Computed values

gaseous GaH3(OMe2), name: (dimethyl ether)trihydridogallium; B2GP-PLYP-D3(BJ)//ωB97X-D3(BJ) (remark: not checked against measurements; the ion is at best metastable); anion vertical detachment energy (the anion is in loosely held pieces) 1.02 eV
gaseous BH2(AsH3), name: (arsine)dihydridoboron; ωB97X-D3(BJ) (remark: the neutral has a lower form); B-H distance (center to ligand) 1.191 Å; B-As distance 1.963 Å; As-B-H angle 115 degrees; H-B-H angle 129 degrees
monolayer α-In₂Se₃ (tetrahedral side up) sliding over monolayer α-In₂Se₃ (tetrahedral side down) from the AbBcA BaCcB to the AbBcA CbAaC configuration, in-plane lattice strained -1% along both axes, site letters run upward, cations lowercase and anions uppercase; optB86b-vdW (remark: not checked against measurements; a layer's own planes slip at some shifts, so it may keep its form only by symmetry; sensitive to the choice of valence shells); energy of a shear domain wall (Frenkel-Kontorova model) 0.663 eV/nm; energy of a tensile domain wall (Frenkel-Kontorova model) 1.235 eV/nm; width of a tensile domain wall (Frenkel-Kontorova model) 6.07 nm
lanthanum aluminum silicide LaAlSi₂ [P-3m1, no. 164], cell and coordinates from the r²SCAN meta-GGA; PBEsol; mean Fermi velocity 6.39 ×10⁵ m/s
amorphous HfO₂ with 6.7 F atoms/nm², C atom (bonded to H and 2 C; one of 3 alike) of intact adsorbed pyridine, coverage 0.84 × 10¹⁴ cm⁻²; HSE06 ΔSCF on r2SCAN+rVV10 geometries (remark: not checked against measurements; one small patch, and a learned potential made the glass; the surface is metastable, as it has a lower form); core-level C 1s binding-energy shift (relative to C bonded to H and 2 C in gaseous pyridine, 1.39 and 1.39 Å from its heavy neighbours) 0.23 eV
3C-carborundum [F-43m, no. 216], La substituting for Si, charge 0, 1 unpaired e⁻, defect conc. 1E20/cm³; r2SCAN + T-matrix and Boltzmann transport (remark: this method missed its lab check; leaves out scattering by the defect's spin or reorientation; may not be converged in the phonon mesh); lattice thermal conductivity at 200 K 180 W/(m K); lattice thermal conductivity at 400 K 132 W/(m K); lattice thermal conductivity at 600 K 102 W/(m K)
Cu_Co substitution at the Σ11 (113)[1-10] STGB in CaF2-type CoSi₂, 1.07 at/nm² of solute; r2SCAN + Landauer transport (remark: this method missed its lab check on pure metals' clean boundaries; the solute hardly binds there; the solute's site lies off the boundary plane; may not be converged); specific resistance added to the clean boundary's -0.16 fΩ m²; specific resistance 1.82 fΩ m²; mean electron reflection probability 59.4 %; Landauer conductance per area 0.3257 ×10¹⁵ S/m²
NiAl(110) with a terrace Br coverage of 1.1 nm⁻², etch step *AlBr + *Br → AlBr2(g) (the Al is an adatom, and takes Br from the terrace), cell area 0.92 nm²; RPBE//r2SCAN+rVV10 (remark: not checked against measurements); reaction energy (to the adsorbed products, before desorption) -0.32 eV
SiH(CH₃)₂(ads) on W(110); rev-vdW-DF2; shortest bond from adsorbate Si to surface W 2.56 Å; shortest bond from adsorbate H to surface W 1.89 Å; longest C-Si bond length within the adsorbate 1.92 Å; Si-H bond length within the adsorbate 1.66 Å
CH adlayer on the Mo/N-terminated β-Mo₂N(001) surface, A = 1.08 nm²; RPBE//rev-vdW-DF2 (remark: not checked against measurements; the surface itself rearranges; lies above a mixture of thinner and denser layers in rev-vdW-DF2); mean formation energy per adsorbate (9.3 per nm², against CH4(g) and H2(g)) 1.82 eV
gaseous Al(CH3)2Cl, 10 Pa in a N₂ background of 100 Pa; unimolecular rate theory on r2SCAN-D4//PBE0-D3(BJ) (remark: the same calculation in ωB97M-V missed its lab check on main-group rates; faster routes may be missing); log10 of an upper bound on the total one-step unimolecular decomposition rate in s⁻¹ (100 °C) -29.3; log10 of an upper bound on the total one-step unimolecular decomposition rate in s⁻¹ (200 °C) -18.0; log10 of an upper bound on the total one-step unimolecular decomposition rate in s⁻¹ (300 °C) -11.5; log10 of an upper bound on the total one-step unimolecular decomposition rate in s⁻¹ (400 °C) -7.2; temperature at which an upper bound on the total one-step unimolecular decomposition rate reaches 0.01 s⁻¹ 580 °C
otherwise H-covered Si(001)-2×1 with unrebonded SB steps, reaction Si2H5* + H* → SiH2* + SiH4(g) (elimination from an adsorbed fragment; the group's SiH3 leaves with the other site's H) at two neighbouring atoms of a step's edge (Si-Si2H5 and Si-H), 4.73 nm² cell; HSE06-D3(BJ)//r2SCAN+rVV10 with a ωB97M-V cluster correction (remark: not checked against measurements; includes a rearrangement after desorption); desorption energy of the gaseous product -1.21 eV